Computed values

With r2SCAN+rVV10, we obtain for monoclinic NbSe$_{2}$S (space group P2$_{1}$/m, No. 11) an imaginary part of the interband dielectric function at 3 eV of 7.1 and an imaginary part of the interband dielectric function at 5 eV of 11.

With r2SCAN meta-GGA, we obtain for orthorhombic CaNiGe$_{2}$ (space group Immm, No. 71) an imaginary part of the interband dielectric function at 0.5 eV of 37, an imaginary part of the interband dielectric function at 0.75 eV of 35, an imaginary part of the interband dielectric function at 1 eV of 38, an imaginary part of the interband dielectric function at 1.25 eV of 32, an imaginary part of the interband dielectric function at 1.5 eV of 22 and an imaginary part of the interband dielectric function at 2 eV of 15.

With r2SCAN meta-GGA, we obtain for tetragonal Pd$_{12}$AlSb$_{3}$ (space group P4/mmm, No. 123) an imaginary part of the interband dielectric function at 0.5 eV of 38, an imaginary part of the interband dielectric function at 0.75 eV of 31, an imaginary part of the interband dielectric function at 1 eV of 39, an imaginary part of the interband dielectric function at 1.25 eV of 37, an imaginary part of the interband dielectric function at 1.5 eV of 40 and an imaginary part of the interband dielectric function at 2 eV of 33.

With r2SCAN meta-GGA, we obtain for tetragonal LaNiPdSnSb (space group P4/nmm, No. 129) an imaginary part of the interband dielectric function at 3 eV of 11 and an imaginary part of the interband dielectric function at 5 eV of 7.8.